DFT results

| Compound | Symmetry | Case | Method | Result | expt. |
|---|---|---|---|---|---|
| cubic NiRu | Pm-3m | on the lattice of NiMn | r2SCAN+rVV10 | density of states within about 0.2 eV of the Fermi level 1.111 states/eV per atom; mean Fermi velocity 4.531 10⁵ m/s; largest spin moment on one atom 0.000 μB | - |
| monoclinic NiCu2Sn4 | C2/m | +2% uniaxial strain along [001], other dimensions held | DFT (LDA) | density of states within about 0.2 eV of the Fermi level 0.355 states/eV per atom; energy relative to the unstrained cell 3.614 meV/atom; uniaxial stress, positive in tension 2.948 GPa | - |
| tetragonal ZnLaSn | P4/nmm | - | DFT (r2SCAN) | density of states within about 0.2 eV of the Fermi level 0.526 states/eV per atom; Drude plasma energy (mean over directions) 3.756 eV; Drude plasma energy (in the basal plane) 4.096 eV; Drude plasma energy (along c) 2.964 eV; resistivity times mean free path, ρλ (mean over directions) 19.18 10⁻¹⁶ Ω m²; resistivity times mean free path, ρλ (in the basal plane) 16.90 10⁻¹⁶ Ω m² | - |
| Mn3Pt | P63/mmc | on the lattice of Mn3Pb | rev-vdW-DF2 | density of states within about 0.2 eV of the Fermi level 0.938 states/eV per atom; spin polarisation near the Fermi level -62.93 %; largest spin moment on one atom 3.853 μB | unstrained Mn3Pt (cubic, Pm-3m): ordered moment 3 μB (for Mn, 77 K) |